We ran PBEsol + Kubo-Greenwood on C atoms randomly occupying interstitial sites in CoSi (P2₁3, #198) (12.0 per 100 host sites, ferromagnetic initial configuration, static lattice, directionally averaged) (remark: not checked against measurements; unreliable and perhaps mostly an artifact, as the method gives even the perfect crystal a sizable resistivity; the host has few or slow carriers, so it may be off severalfold; the interstitials may not be on their most stable site; another site could change it twofold or more; the lattice partly rebuilt itself on relaxing; a cell changed shape, which a film might not allow; not fully relaxed) and found that its residual resistivity ρ_↑ of the spin channel parallel to the initial magnetic moments is 630 μΩ cm and its single-spin-channel residual resistivity ρ_0 (spin antiparallel to the initial magnetisation) is 630 μΩ cm. We ran optB88-vdW//rev-vdW-DF2 on the decomposition of NiCl₂* to NiCl* + Cl* over Ni/Si-terminated NiSi(111) in the presence of coadsorbed N(CH₃)₂ (3.5 nm⁻²) (1.16 nm² of surface per periodic cell) (remark: this method puts whole depositions too far uphill; the layer rearranges into a higher form than its reference, and a lower one may exist; it may split as it lands) and found that its reaction energy with each species adsorbed separately is -0.88 eV. When an O antisite on the N site (O_N) in Si₂N₂O (Cmc2₁, #36) (total magnetic moment 0 μB for q = -1 and 1 μB for q = -2, metastable configuration at q = -2) is calculated with HSE06 (remark: one charge is never the lowest (negative U); one charge would lose its carrier to a band), the generalized coordinate change ΔQ, charge states -1/-2 is 3.88 amu^½ Å and the maximum atomic displacement between charge states -1 and -2 is 0.44 Å. When BAs (F4̄3m, #216) (pure shear stress on the (110) plane in the [11̄0] direction) is calculated with RPBE (remark: the same calculation in r2SCAN missed its lab check; another distortion may set in much earlier), the ideal shear strength τ_max (first peak of true stress vs. strain) is 22.1 GPa. We ran ωB97X-D3(BJ) on the gas-phase ligand exchange WCl5 + GeH4 → WHCl4 + GeH3Cl and found that its internuclear separation of the reacting W–Cl bond in the first reactant is 2.30 Å, its Mayer bond order in reactant 1 of the W–Cl bond involved in the reaction is 1.10, its Hirshfeld charge of W in the first reactant is 0.51 e, its d(Ge–H) of the reacting bond in the second reactant is 1.53 Å, its MBO(Ge–H) for the reacting bond in the second reactant is 0.96 and its germanium partial charge in reactant 2 (Hirshfeld scheme) is 0.24 e. When the surface step SiH₄* + F* → SiH₃* + HF* on the Si-terminated TaSi₂(101̄2) surface carrying 15.7 preadsorbed F per nm² (1.53 nm² of surface per periodic cell) is calculated with r2SCAN+rVV10//rev-vdW-DF2 (remark: the same calculation in rev-vdW-DF2 missed its lab check on clean surfaces' barriers; the surface itself rearranges; the layer rearranges into a lower form than its reference; an adsorbed state may be short-lived; it may split as it lands; the layer rearranges into a higher form than its reference, and a lower one may exist; the layer has a lower arrangement that the search missed; the search may have missed a lower arrangement of the layer; may include a further rebuilding of the surface; a lower path, on which other bonds change too, may exist), the activation energy relative to the separately adsorbed reactants is 3.29 eV. We ran TASK on r2SCAN+rVV10 geometries on 2H-MoTe2 (P63/mmc) with S on 6.25% of the Te sites (1.6×10²¹ cm⁻³) (bulk layered crystal, periodic array of neutral dopants, at the undoped r2SCAN+rVV10 lattice, no spin-orbit coupling) (remark: not checked against measurements) and found that its zone-folding-corrected conduction-band group velocity relative to the undoped band's, at the Fermi level that one electron per dopant would give is 0.93, its unfolded conduction-band spectral weight at the Fermi level expected for one electron per dopant is 76 %, its S character of the CB (at E_F for 1 e⁻ per dopant) is 0.7 % and its projected weight of the undoped conduction band on the atom to be replaced, at the level one electron per dopant would reach is 1.0 %. When CH3CH2I adsorbed on Rh(111) precovered with 1.9 acac per nm² (1.57 nm² cell, acac: acetylacetonate) is calculated with r2SCAN+rVV10//rev-vdW-DF2 (remark: the same calculation in rev-vdW-DF2 missed its lab check on clean surfaces; the slab's lower magnetic state isn't used; the clean surface's cell may differ in width), the change in adsorption energy relative to the clean surface (positive = weaker binding) is 0.22 eV. We ran r2SCAN on HSE06 geometries on a F atom occupying an O lattice site adjacent to an interstitial F atom (F_O–Fᵢ) in monoclinic ZrO₂ (charge +1, spin 1/2, on the O site with 3 Zr at a mean 2.09 Å, about C1 symmetry, nucleus: Zr with 6 O at 2.05 to 2.29 Å and 2 F at 2.25 to 2.30 Å, 2.29 Å from the atom with the most spin) (remark: the isotropic part lacks core polarization; in a test radical the isotropic part was over 25% off the all-electron value) and found that its ⁹¹Zr anisotropic hyperfine coupling constant b (A∥ = a + 2b) is 0.37 MHz. When perovskite CaTiO₃:Na,Nb (1 Na_Ca + 1 Nb_Ti per 8 f.u.) (constant-strain, single-domain values at 0 K for one stress-free quasirandom P1 structure, pseudocubic axes ordered a ≤ b ≤ c) is calculated with r2SCAN+rVV10 with PBEsol's Born charges and ε∞ (remark: this method missed its lab check; the perovskite cell's tilts and polarity may come from its cation order; seems to include a switch that may be irreversible; the cell is polar, so this may be a frozen ferroelectric's response; its force constants are noisier than usual; r2SCAN+rVV10 overestimates undoped CaTiO3's permittivity), the induced polarization along b at 1 MV/cm for the field polarity with the larger response is 16.38 μC cm⁻² and the energy-storage density W at E = 1 MV/cm (E ∥ b, softer polarity) is 5.51 J/cm³. When a Ga atom (bonded to 4 O at 1.75 to 1.94 Å; 3.3 Å from the defect's centre; 4.8 Å into the amorphous InGaZnO4 from the interface) at an O vacancy with added H (charge +3; 2.4 Å into the amorphous InGaZnO4 from the interface) in a stack of amorphous InGaZnO₄ capped with amorphous SiO₂ (model no. 2) is calculated with r2SCAN ΔSCF on HSE06 geometries (remark: atoms' shifts narrowly missed their lab check; one small model of the interface; includes a wider rearrangement of the stack; an unsure alignment; atoms move off their sites; the passivant doesn't stay bonded at the defect), the Ga 2p core-level shift relative to the same atom in the defect-free structure is 0.74 eV. When the reaction Sc* + F* + SiI4(g) → ScI* + SiFI3(g) at a top Sc atom (originally bonded to 6 F) on ScF₃ (100) facet at its site of sixfold coordination (simulation cell with a 1.62 nm² cross-section parallel to the surface) is calculated with RPBE//r2SCAN+rVV10 (remark: not checked against measurements), the ΔE_rxn for the ligand-uptake step is 0.46 eV.